Simulation summary

NaK6CsGe4Si4 (Pbca, no. 61) by r²SCAN -> ρ 2.53 g/cm^3, energy above the convex hull of competing phases 0 meV per atom, cohesive energy E_c 2.80 eV/atom
Ca4SrSi2 (C2/c, no. 15) by r²SCAN -> ρ 2.23 g/cm^3, energy above the convex hull of competing phases 84 meV per atom, cohesive energy E_c 3.16 eV/atom, DOS at E_F 0.30 per eV per atom
ZnMn4O5 (I4/m) by r2SCAN+U -> ρ 5.66 g/cm^3, energy above the convex hull of competing phases 28 meV per atom
BaMnSbSe4 (Pnnm) by r²SCAN -> ρ 4.60 g/cm^3, energy above the convex hull of competing phases 54 meV per atom, cohesive energy E_c 3.61 eV/atom
Mn6GaGe (P4/mmm) by revTPSS -> ρ 8.08 g/cm^3, DOS at E_F 0.68 per eV per atom
TiHfCrO7 (R-3, no. 148) by r2SCAN+rVV10 -> ρ 5.04 g/cm^3, energy above the convex hull of competing phases 30 meV per atom, cohesive energy E_c 6.35 eV/atom
Ba3Ni2SeO9 (P3m1) by r2SCAN+U -> ρ 6.27 g/cm^3, energy above the convex hull of competing phases 40 meV per atom
BiOI (P3m1) by r2SCAN+rVV10 -> ρ 7.80 g/cm^3, energy above the convex hull of competing phases 324 meV per atom, cohesive energy E_c 3.02 eV/atom; vs observed: BiOI (tetragonal, P4/nmm): density = 7.92 g/cm³ (298 K)
GaNiF5 (C222_1, no. 20) by r2SCAN+U -> ρ 4.81 g/cm^3, energy above the convex hull of competing phases 31 meV per atom
Mo2TaC2 (R-3m, no. 166) by r²SCAN -> ρ 11.03 g/cm^3, energy above the convex hull of competing phases 66 meV per atom, cohesive energy E_c 7.18 eV/atom, DOS at E_F 0.44 per eV per atom
BeMgS2 (I-42d, no. 122) by r2SCAN+rVV10 -> ρ 2.24 g/cm^3, energy above the convex hull of competing phases 76 meV per atom, cohesive energy E_c 4.36 eV/atom
GaTaO4 (Pnc2), no spin by r²SCAN -> ρ 8.19 g/cm^3, cohesive energy E_c 6.35 eV/atom
IrY2O5 (C2/c, no. 15) by r²SCAN -> ρ 7.87 g/cm^3, energy above the convex hull of competing phases 79 meV per atom, cohesive energy E_c 6.41 eV/atom
SnCd2Cu2Se5 (C2, no. 5), ISPIN = 1 by r2SCAN+rVV10 -> ρ 5.76 g/cm^3, cohesive energy E_c 3.28 eV/atom, DOS at E_F 0.005 per eV per atom
CdPbCs2Se4 (C2, no. 5) by r²SCAN -> ρ 4.83 g/cm^3, energy above the convex hull of competing phases 81 meV per atom, cohesive energy E_c 2.81 eV/atom
Al3Zr5C2 (P6_3/mmc, no. 194) by r²SCAN -> ρ 5.14 g/cm^3, energy above the convex hull of competing phases 121 meV per atom, cohesive energy E_c 6.07 eV/atom, DOS at E_F 0.54 per eV per atom
Y5Sb3O14 (Pm) by r²SCAN -> ρ 5.79 g/cm^3, energy above the convex hull of competing phases 32 meV per atom, cohesive energy E_c 6.02 eV/atom
BeFe2W (Fm-3m, no. 225) by r²SCAN -> ρ 10.79 g/cm^3, energy above the convex hull of competing phases 225 meV per atom, cohesive energy E_c 5.17 eV/atom, DOS at E_F 0.34 per eV per atom
AgBaSb (P-62m, no. 189) by r2SCAN+rVV10 -> ρ 6.79 g/cm^3, energy above the convex hull of competing phases 144 meV per atom, cohesive energy E_c 3.51 eV/atom, DOS at E_F 0.01 per eV per atom
ZrPb3O5 (Pca2_1, no. 29) by r2SCAN+rVV10 -> ρ 8.54 g/cm^3, energy above the convex hull of competing phases 33 meV per atom, cohesive energy E_c 5.36 eV/atom
MnHg2F6 (P-1, no. 2) by r2SCAN+U+rVV10 -> ρ 7.41 g/cm^3, energy above the convex hull of competing phases 27 meV per atom
NiPd2Zn (Fm-3m) by r²SCAN -> ρ 10.41 g/cm^3, energy above the convex hull of competing phases 78 meV per atom, cohesive energy E_c 3.86 eV/atom, DOS at E_F 0.61 per eV per atom
NbLi3O3 (Pmn2_1, no. 31) by r²SCAN -> ρ 3.97 g/cm^3, cohesive energy E_c 5.09 eV/atom
VFe2O4 (P2_1/m, no. 11) by r2SCAN+U -> ρ 4.89 g/cm^3